Calculated properties

According to r2SCAN, CsK4Pd3F12 (#204) has a density of electronic states at εF of 0.56 per eV per atom.
According to r2SCAN, La6Co2Ru (#12) has a volume per atom of 29 Å³ per atom.
According to r2SCAN+rVV10, CaLaAgSe3 (Cmcm) has a main component Vzz of the EFG tensor at La of 4.25 ×10²¹ V/m², a La-site field-gradient asymmetry parameter of 0.07, an abs(CQ) for La of 21.2 MHz and a highest La NQR frequency of 4.53 MHz.
According to r2SCAN+rVV10, Na5BiTe4 (Immm) has a ΔHf of -0.8 eV/atom.